Simulation summary

* gaseous HfCl3(NHtBu), name: (tert-butylamido)trichlorohafnium: binary-encounter-Bethe (BEB) theory on Hartree-Fock orbitals with an ωB97M-V threshold (remark: not checked against measurements; Hartree-Fock's electronic state may differ from DFT's) total electron-impact ionization cross section at 70 eV 24.6 Å², total electron-impact ionization cross section at 100 eV 24.0 Å², total electron-impact ionization cross section at 200 eV 19.0 Å², total electron-impact ionization cross section at 500 eV 11.1 Å², total electron-impact ionization cross section at 1000 eV 6.73 Å²
* the reaction Al(N(CH3)2)(CH3O)* → Al(CH3O)* + N(CH3)2* on Al-terminated Al3Ta(110): harmonic transition-state theory on rev-vdW-DF2 (remark: this method missed its lab check on barriers) log10 of the forward rate constant in s⁻¹ (200 °C) 2.9, log10 of the forward rate constant in s⁻¹ (300 °C) 4.8, log10 of the forward rate constant in s⁻¹ (400 °C) 6.1, log10 of the backward rate constant in s⁻¹ (300 °C, per site at unit coverages) 8.9
* an isolated pair of neutral Co and Cd atoms, lowest electronic state found, relative to the separate atoms: scalar-relativistic ωB97M-V (remark: not checked against measurements) interaction energy (0.7 Å apart) 595.6 eV, interaction energy (0.8 Å apart) 356.9 eV, interaction energy (0.9 Å apart) 225.2 eV, interaction energy (1 Å apart) 145.9 eV, interaction energy (1.1 Å apart) 95.26 eV, interaction energy (1.2 Å apart) 62.42 eV
* β-Ga2O3(010) slab with a fluorinated surface holding 11.6 F per nm², reaction Ga(acac)* + 2 F* → Ga vacancy + GaF2(acac)(g) at a top Ga atom (originally bonded to 3 F and 2 O), 1.37 nm² supercell: rev-vdW-DF2//r²SCAN+rVV10 (remark: not checked against measurements; the surface is metastable, as it has a lower form) desorption energy of the etch product 3.94 eV
* bare m-HfO2(-111) surface, surface Hf atom (bonded to 6 O, and to F of the adsorbate; 1.2 Å below the adsorbate-free surface's top heavy atom) beside intact adsorbed SF6, 0.76 nm⁻² coverage: r²SCAN ΔSCF on r²SCAN+rVV10 geometries (remark: its lab check passed, but had no case like this; its calibration, in a metal, may not carry over; less sure for a transition metal in a compound) core-level Hf 4f7/2 binding energy (from the vacuum level of the adsorbate-free surface, calibrated to one measured line) 21.85 eV
* gas-phase dissociative ionization e⁻ + Si(O)MeF → SiOF + CH3⁺ + 2 e⁻: B2GP-PLYP-D3(BJ)//ωB97X-D3(BJ) (remark: not checked against measurements) thermochemical threshold energy at 0 K 13.48 eV
* In-Zn-O in the amorphous phase (In:Zn at. ratio 5:1), O atom (bonded to 3 In and 1 Zn; 2.80 Å from the defect) at an O vacancy holding one H (charge +1; as H on metal; the missing O was bonded to 1 In and 2 Zn; nearest metals In at 1.8 Å, Zn at 2.1 Å, Zn at 2.7 Å, In at 3.6 Å and In at 3.6 Å): r²SCAN (remark: such values missed their lab check; a learned potential made the glass) quadrupole coupling C_Q of ¹⁷O -1.84 MHz, field-gradient asymmetry η 0.48
* Si, iron interstitial neighboring the hydrogen interstitial (Fe(i)–H(i)), charge 0, spin 3/2, about Cs symmetry, nucleus: Si with 4 Si at 2.34 to 2.35 Å, 4.83 Å from the atom with the most spin: r²SCAN on HSE06 geometries net spin on the atom (in its Voronoi cell) 0.038 electrons